Computed values

Calculations on a Hf-on-Zr substitution (HfZr) in L12 ZrRh₃ [Pm3̄m] (on 1 of 8 sublattice sites) with r2SCAN yield an energy of substitution of -0.18 eV.

Calculations on Pb₃Cd₂S₅ [C2/m] with HSE06 yield a heat of formation of -0.55 eV per atom.

With HSE03+SOC, we obtain for the HgTl(1 1 0) surface [Pm3̄m] (8.0 Å thick film) a calculated VBM–CBM gap of 0.00 eV.

With r2SCAN, we obtain for a Re-on-Si substitution (ReSi) (site 4 of 5) in 15R-SiC (on 1 of 35 sublattice sites) a calculated maximum bandgap in the neighbourhood of the Fermi energy of 1.124 eV and a calculated gap between the highest occupied and lowest unoccupied levels of 0.000 eV. Experimentally, undoped SiC (15R, R3m) has a band gap of 3.02 eV (0 K).

Calculations on ThSi2-type YSi₂ with r2SCAN yield an a-axis lattice constant of 3.987 angstrom and a c of 14.42 angstrom. In the lab, YSi2 (I41/amd) shows a = 4.04, c = 13.42 Å (alpha-ThSi2 type).

With r2SCAN+SOC, we obtain for the La₂SbSe(112̄0) surface [R3̄m] (6.6 Å thick film) an electronic DOS in a window of about ±0.2 eV centered on the Fermi energy of 0.425 states/eV per atom.

Calculations on Sc₂LiAgSe₄ [Ima2] with PET-OMat-S (machine-learned potential) yield a heat of formation of -1.30 eV per atom.

With MS-PBEl, we obtain for an As-on-Si substitution (AsSi) in FeSi [Pm3̄m] (on 1 of 16 sublattice sites) an electronic DOS in a window of about ±0.4 eV centered on the Fermi energy of 0.426 states/eV per atom.

With r2SCAN, we obtain for a Ti-on-Sc substitution (TiSc) in KNa₂ScBr₆ [R3] (on 1 of 4 sublattice sites) a net magnetic moment of the simulation cell (spin only) of 1 Bohr magnetons and a largest atomic spin magnetic moment of 0.929 Bohr magnetons.

Calculations on a Nb-on-Ta substitution (NbTa) in Ta₂CSb₂ [R3̄m] (on 1 of 14 sublattice sites) with rVV10 yield an electronic DOS in a window of about ±0.4 eV centered on the Fermi energy of 0.478 states/eV per atom.

With r2SCAN, we obtain for a (0001) thin film of IrZn₂Ge (thickness t ≈ 8 Å (ordered-cell indices), Hg substitution at the outermost Zn sites) an electronic DOS in a window of about ±0.2 eV centered on the Fermi energy of 0.449 states/eV per atom.

With HSE06, we obtain for a Cd-on-Zn substitution (CdZn) in BeZnSi₂P₄ [I4̄] (on 1 of 5 sublattice sites) a calculated maximum bandgap in the neighbourhood of the Fermi energy of 2.009 eV and a calculated gap between the highest occupied and lowest unoccupied levels of 2.009 eV.

Calculations on neutral antisite Sc on the Al sublattice (ScAl) (site 3 of 4) in ScAl₂N₃ [P3m1] (48 atoms per supercell, pure elements as reference) with PBEsol yield a defect formation energy of -0.40 eV.

With HSE06, we obtain for the CaCu₂S₂(112̄0) surface [P3̄m1] (3.8 Å thick film) a calculated VBM–CBM gap of 2.38 eV.

With vdW-DF2, we obtain for a neutral Se vacancy (VSe) (site 1 of 8) in ZrSn₄S₂Se₈ [P3m1] (45 atoms per supercell, pure elements as reference) (remark: doubtful: it includes the strain energy of another functional's geometry) a defect formation energy of 0.41 eV.

With PBEsol, we obtain for Ca₂LaAlN [P2/m] an electronic DOS in a window of about ±0.4 eV centered on the Fermi energy of 0.802 states/eV per atom.

Calculations on the AgIn₃(112̄0) surface [P6̄m2] (9.7 Å thick film) with PBEsol (remark: doubtful: the cells may differ in a second way, such as a distortion that only some of them made, so their differences needn't come from the stated change) yield an E_vac − E_F of 3.95 eV.

With PET-OMAD-S (machine-learned potential), we obtain for the (010) surface of Sr2Ag2Ga [C2/c] (12.1 Å film) a specific surface energy of 0.60 J/m^2.

Calculations on the Ti₄Nb₃(1 0 1) surface [I4/mmm] (9.7 Å thick film) with PBEsol yield an E_vac − E_F of 3.67 eV.

Calculations on a neutral Na vacancy (VNa) (next to 6 Se) in NaZnSeH [R3̄m] (32 atoms per supercell, pure elements as reference) with PET-MAD-S 1.6 (machine-learned potential) yield a defect formation energy of 2.52 eV.

Calculations on Ti₃TaRu₄ [P4/mmm] with PBEsol (remark: without LO-TO splitting) yield a maximum zone-center phonon frequency (no LO-TO splitting) of 350 cm⁻¹.

Calculations on a Ba-on-Sr substitution (BaSr) in SrO₂ [Cmcm] (6.25% Ba substitution) with mTASK yield a calculated maximum bandgap in the neighbourhood of the Fermi energy of 5.212 eV and a calculated gap between the highest occupied and lowest unoccupied levels of 5.212 eV.

Calculations on the Zn₃Se₂Te(101̄0) surface [P6₃mc] (3.5 Å thick film) with PBEsol yield a specific surface energy of 0.28 J/m^2.

With r2SCAN+D3(BJ), we obtain for Tl₃Ga₃Se₄Te₂ [Cm] a heat of formation of -0.38 eV per atom.